Calculated properties

formula; case; functional; remark; result
Ru(C₂H₅)Cl₃(ads) → RuCl₃(ads) + C₂H₅(ads) on Ru(0001); -; optB88-vdW//rev-vdW-DF2; "the same calculation in rev-vdW-DF2 missed its lab check; further bonds break past the saddle"; forward barrier E_a,fwd, referenced to the adsorbed reactant 0.57 eV
Mo(110): cyclo[CH(O)CH₂CHCHCHCH]* → cyclo[CCH₂CH(O)CHCHCH]* + H*; -; r²SCAN+rVV10//rev-vdW-DF2; the same calculation in rev-vdW-DF2 missed its lab check; forward barrier E_a,fwd, referenced to the adsorbed reactant 0.65 eV
the reaction CCHCHCCHC* → CHCCHCHC* + C* on Rh(111) precovered with 4.0 CO per nm²; 1.01 nm² cell; optB88-vdW//rev-vdW-DF2; the same calculation in rev-vdW-DF2 missed its lab check on clean surfaces' barriers; "forward barrier E_a,fwd, referenced to the adsorbed reactant 1.26 eV; reverse barrier height, E_b,rev, from products at infinite separation on the surface 1.14 eV; transition-state destabilisation relative to the clean surface, both energies referenced to the gas (positive = less stable) 0.06 eV"
the reaction MoH(Cp)* → Mo(Cp)* + H* on Mo/N-terminated β-Mo2N(001); -; RPBE//rev-vdW-DF2; -; forward barrier E_a,fwd, referenced to the adsorbed reactant 0.36 eV
AlHCl₂* → AlCl₂* + H* on Cu(111); -; r²SCAN+rVV10//rev-vdW-DF2; the same calculation in rev-vdW-DF2 missed its lab check; "forward barrier E_a,fwd, referenced to the adsorbed reactant 0.04 eV; saddle-point energy with respect to the gaseous reactant -1.83 eV"
the reaction Hacac* → acac* + H* on Al/Ir-terminated IrAl(110); Hacac: acetylacetone (enol), acac: acetylacetonate; r²SCAN+rVV10//rev-vdW-DF2; the same calculation in rev-vdW-DF2 missed its lab check; "forward barrier E_a,fwd, referenced to the adsorbed reactant 0.20 eV; saddle-point energy with respect to the gaseous reactant -1.56 eV"
CH₃CHCH₂* → CH₃CHCH* + H* on the Al-terminated RuAl(100) surface; -; r²SCAN+rVV10//rev-vdW-DF2; the same calculation in rev-vdW-DF2 missed its lab check; "forward barrier E_a,fwd, referenced to the adsorbed reactant 1.05 eV; saddle-point energy with respect to the gaseous reactant 0.33 eV"
the reaction CH3C(CH2)N* → CH3CN* + CH2* on Si-terminated CoSi2(111); -; RPBE//rev-vdW-DF2; -; forward barrier E_a,fwd, referenced to the adsorbed reactant 1.70 eV
Ta(CH₃)₃Cl* → Ta(CH₃)₃* + Cl* on the Si-terminated TaSi₂(101̄2) surface; -; rev-vdW-DF2; this method missed its lab check; forward barrier E_a,fwd, referenced to the adsorbed reactant 0.35 eV
Nb(CH₃)Cl₂* → NbCl₂* + CH₃* on Si-terminated NbSi₂(101̄2); -; r²SCAN+rVV10//rev-vdW-DF2; "the same calculation in rev-vdW-DF2 missed its lab check; the surface itself rearranges"; forward barrier E_a,fwd, referenced to the adsorbed reactant 0.87 eV
CH₂CHO* → CHCHO* + H* on W(110); -; RPBE//rev-vdW-DF2; -; forward barrier E_a,fwd, referenced to the adsorbed reactant 0.47 eV
CH₃N(C)CH₂CH₂N(C)CH₂* → CH₃N(C)CH₂CH₂NC* + CH₂* on Al/Co-terminated CoAl(110); -; RPBE//rev-vdW-DF2; -; forward barrier E_a,fwd, referenced to the adsorbed reactant 0.75 eV
bond-breaking step that turns adsorbed PH₃ into adsorbed PH₂ plus hydrogen adatom on Ni/Si-terminated NiSi(111); -; r²SCAN+rVV10//rev-vdW-DF2; the same calculation in rev-vdW-DF2 missed its lab check; "forward barrier E_a,fwd, referenced to the adsorbed reactant 0.32 eV; saddle-point energy with respect to the gaseous reactant -0.64 eV"
bond-breaking step that turns adsorbed CH₃CCHCCH₂ into adsorbed CH₂CCHCCH₂ plus hydrogen adatom on Al/Rh-terminated RhAl(110); -; r²SCAN+rVV10//rev-vdW-DF2; the same calculation in rev-vdW-DF2 missed its lab check; forward barrier E_a,fwd, referenced to the adsorbed reactant 0.41 eV
CF₃* → CF₂* + F* on Ir(211); -; RPBE//rev-vdW-DF2; -; forward barrier E_a,fwd, referenced to the adsorbed reactant 0.08 eV
SiCl₂F₂(ads) → SiClF₂(ads) + Cl(ads) on Si-terminated tetragonal WSi₂(112); -; r²SCAN+rVV10//rev-vdW-DF2; "the same calculation in rev-vdW-DF2 missed its lab check; the saddle is mainly another motion than the bond's breaking"; "forward barrier E_a,fwd, referenced to the adsorbed reactant 0.47 eV; saddle-point energy with respect to the gaseous reactant 0.13 eV"